First-principles data

ordered Hf0.5Zr0.5O2 in Pc, lanthanum substitutional on hafnium (La_Hf), polar orthorhombic phase, Hf and Zr in alternate (001) planes, charge +2, spin 3/2, about C1 symmetry, nucleus: O with 1 O at 2.08 Å, 2 Hf at 2.19 to 2.26 Å and 2 Zr at 2.22 to 2.34 Å, 6.34 Å from the atom with the most spin by HSE (remark: a lower, rearranged state exists; the defect's images may have set the spin's place) => isotropic hyperfine interaction with the oxygen-17 nucleus -23.5 MHz, b(¹⁷O) in A∥ = a + 2b -21.9 MHz, quadrupolar coupling constant χ of oxygen-17 -6.36 MHz, quadrupolar asymmetry parameter ηQ 0.25, local spin population from Voronoi analysis 0.401 electrons, l = 0 projected spin population in the atom's PAW sphere 0.011 electrons